Formula, Space group, Case, Theory, Lattice contribution to the thermal conductivity along a within one grain of size 100 nm [W/m-K], Lattice thermal conductivity along the b axis within a single 100 nm grain [W/m-K], Lattice thermal conductivity along the c axis within a single 100 nm grain [W/m-K]
Ag2PdCr2S6, C2/m, at 600 K, r²SCAN, 2.5, 2.4, 1.6
GaMgON, "Pca2₁, #29", for T = 300 K, r²SCAN, 22, 16, 30
MgSiS₃, "P2₁/m, #11", for T = 300 K, r2SCAN+rVV10, 3.0, 8.8, 0.71
TaNiO₄, "P2/c, #13", for T = 300 K, r2SCAN+U, 5.8, 4.4, 5.7
CrCu₂S₄, "P4̄2m, #111", for T = 300 K, r2SCAN+rVV10, 7.4, 7.4, 1.1
WMnBiO₆, "Cc, #9", for T = 300 K, r2SCAN+U, 1.9, 1.7, 1.3
In₂Se₅, "I4/m, #87", for T = 300 K, r2SCAN+rVV10, 1.4, 1.4, 1.9
ErKO₂, "R3̄m, #166", for T = 300 K, r²SCAN, 9.1, 9.1, 2.6
GdLi₃P₂, "P3̄m1, #164", for T = 600 K, r²SCAN, 1.9, 1.9, 1.3
Sr2Mg2P3, C2/m, at 600 K, r²SCAN, 1.1, 1.8, 1.2
calcioaravaipaite (AlPbCa₂F₉), -, for T = 300 K, r2SCAN+rVV10, 1.4, 1.5, 1.0
KSrBe₂B₂O₆F, "P6₃/m, #176", for T = 300 K, r²SCAN, 2.8, 2.8, 1.3
NbO₂, "I4₁/a, #88", for T = 600 K, r²SCAN, 3.3, 3.3, 4.3
VGdO₄, "I4₁/a, #88", for T = 300 K, r²SCAN, 4.7, 4.7, 3.7
La2O2(SeO4), C2/c, at 300 K, r²SCAN, 2.1, 3.3, 3.5
GePO₃F, "P2₁/c, #14", for T = 300 K, r2SCAN+rVV10, 2.1, 0.86, 1.1
CaAlB3O7, Cmme, at 300 K, r²SCAN, 7.2, 7.3, 6.7
CdRbBr₃, "Pnma, #62", for T = 300 K, r2SCAN+rVV10, 0.50, 0.86, 0.41
CuMg₂P₂O₈, "P1̄, #2", for T = 300 K, r²SCAN, 9.5, 7.5, 6.9
Bi2(SeO3)3, P21/c, at 300 K, r²SCAN, 0.74, 1.0, 0.79
Pt₂PdCoO₆, "Cmmm, #65", for T = 600 K, r2SCAN+U, 5.9, 5.5, 10
Ga₂Te₂S, "Cc, #9", for T = 600 K, r2SCAN+rVV10, 0.66, 0.59, 0.91
Cs₂Mo₃O₁₂Se, "P6₃, #173", for T = 600 K, r²SCAN, 0.98, 0.98, 0.46
Ta₂Mg₃O₈, "C2/c, #15", for T = 300 K, r²SCAN, 3.9, 3.3, 3.3
Mg₃PdO₈B₂, "C2/m, #12", for T = 300 K, r²SCAN, 6.1, 26, 14
CdZnTeSe, Cc, at 300 K, r2SCAN+rVV10, 2.4, 2.4, 2.4
Cu2MoSe4, P-42m, at 300 K, r2SCAN+rVV10, 4.4, 4.4, 0.71
La₂TeF₄, "R3̄m, #166", for T = 300 K, r²SCAN, 2.4, 2.4, 1.8
Al₄ZnO₇, "C2/c, #15", for T = 300 K, r²SCAN, 2.7, 2.3, 4.0
Be3P2, P42/nmc, at 600 K, r²SCAN, 6.7, 6.7, 5.0
InBiTeO₆, "P3̄1c, #163", for T = 300 K, r²SCAN, 3.2, 3.2, 2.9
SnCsSe₂S, "P1̄, #2", for T = 300 K, r2SCAN+rVV10, 1.0, 0.71, 0.41